reduced-density amorphous InGaZnO4 (ρ = 4.75 g cm⁻³), Zn atom (bonded to 3 O and 1 H; to 4 O without the defect; 2.14 Å from the defect) at an O vacancy holding one H (charge +1; as H on metal; the missing O was bonded to 1 Ga and 3 Zn; nearest metals Ga at 1.7 Å, Zn at 2.0 Å, Zn at 2.3 Å, Zn at 2.6 Å and Ga at 3.8 Å) | DFT-r2SCAN (remark: such values missed their lab check; a learned potential made the glass) | zinc-67 quadrupolar coupling C_Q: 43.5 MHz | quadrupolar asymmetry parameter ηQ: 0.61